DFT-r2SCAN gives an O atom (bonded to 3 In and 1 Ga; 2.54 Å from the defect) at an O vacancy (charge 0; the missing O was bonded to 1 In, 1 Ga and 1 Zn; nearest metals Ga at 1.5 Å, Zn at 1.7 Å, In at 2.3 Å, Zn at 3.0 Å and Zn at 3.2 Å) in amorphous InGaZnO4 of low density (5.24 g/cm³) (remark: such values missed their lab check; a learned potential made the glass; the structure isn't a minimum in HSE06) a ¹⁷O quadrupole coupling constant (C_Q) of -3.76 MHz and a quadrupole asymmetry parameter η of 0.70.